Computed values

tetragonal YSi$_2$ (101)/cubic ZrO$_2$ (111) interface / r2SCAN+rVV10 (remark: this method failed a lab check: work of separation) / work of separation: 0.98 J/m²
Pd$_3$Sn deposited on amorphous HfO$_2$ / r2SCAN with HSE06 band edges (remark: a learned potential made the glass; doubtful) / hole barrier: 3.457 eV
trigonal Sc$_2$C (01$\bar{1}$1)/tetragonal Pr$_2$O$_2$Te (102) interface / r2SCAN+rVV10 with HSE06 band edges (remark: this method failed a lab check: a barrier's change between two metals on one substrate; 4f levels left out) / electron barrier: 0.47 eV / hole barrier: 1.78 eV
cubic Mo$_3$Ge (111)/trigonal Pr$_2$O$_2$Se (0001) interface / r2SCAN+rVV10 / shortest distance across: 2.01 Å / interface dipole: 1.20 eV
cubic AlP (100)/orthorhombic Sb$_2$Se$_3$ (100) interface / r2SCAN+rVV10 / work of separation: 0.50 J/m² / shortest distance across: 2.46 Å / interface dipole: 0.71 eV
TaN (10$\bar{1}$0) [P$\bar{6}$m2]/cubic Cu$_3$TaTe$_4$ (100) interface / r2SCAN+rVV10 (remark: this method failed a lab check: work of separation) / work of separation: 0.82 J/m²
Ho on GaN(10-10) / r2SCAN with HSE06 band edges (remark: this method failed its lab check; 4f levels left out) / electron barrier: 0.41 eV / hole barrier: 2.74 eV
tetragonal TiH$_2$ (112)/cubic SiGe (110) interface / r2SCAN+rVV10 / shortest distance across: 2.48 Å / interface dipole: -1.85 eV
ZrGe$_2$/SiGe (110) / r2SCAN with HSE06 band edges / electron barrier: 0.70 eV / hole barrier: 0.33 eV
Mo0.5W0.5Se2 on HfSe2 / r2SCAN+rVV10 with HSE06 band edges (remark: this method failed a lab check: barrier for holes) / hole barrier from the lower sheet into the upper: -0.410 eV
monoclinic Ta$_2$O$_5$ (100) covered by orthorhombic MgB$_7$ (011) / r2SCAN+rVV10 with HSE06 band edges / valence offset (film less substrate): 3.37 eV / conduction offset (film less substrate): 0.84 eV
BePd/AlN (000$\bar{1}$) / r2SCAN with HSE06 band edges (remark: this method failed its lab check) / electron barrier: 2.48 eV / hole barrier: 3.12 eV
trigonal Ta$_2$N (10$\bar{1}$0)/orthorhombic Ca$_3$Ti$_2$O$_7$ (110) interface / r2SCAN+rVV10 / shortest distance across: 1.92 Å / interface dipole: 1.17 eV
Co$_2$B/AlN (0001) / r²SCAN / interface energy: 2.88 J/m²
cubic GaAs (110) covered by orthorhombic CaTiO$_3$ (001) / r2SCAN+rVV10 with HSE06 band edges / valence offset (film less substrate): -3.66 eV / conduction offset (film less substrate): -1.04 eV
W/ZnTe (110) / r2SCAN with HSE06 band edges (remark: this method failed a lab check: a barrier's change between two contacts on one III–V crystal; this method failed a lab check: a barrier's change between two nitrides or other such compounds on Si or Ge) / electron barrier: 1.19 eV / hole barrier: 0.77 eV